1. reaction Ir(MeCp)(chd)* → Ir(chd)* + (MeCp)* on Ir(211) precovered with 7.7 O per nm², 1.82 nm² cell, chd: 1,3-cyclohexadiene: r²SCAN+rVV10//rev-vdW-DF2 (remark: the same calculation in rev-vdW-DF2 missed its lab check on clean surfaces' barriers; it binds differently on the clean surface; the top lies below the separated reactants or products) transition-state energy relative to that on the clean surface, both referenced to the gas phase 1.70 eV
2. N₂H₄* → 2 NH₂* on acac-precovered Mo(321) (1.8 acac/nm²), 1.67 nm² cell, acac: acetylacetonate: optB88-vdW//rev-vdW-DF2 (remark: the same calculation in rev-vdW-DF2 missed its lab check on clean surfaces' barriers; the layer has a lower arrangement that the search missed; the clean surface's cell may differ in width) transition-state energy relative to that on the clean surface, both referenced to the gas phase 0.09 eV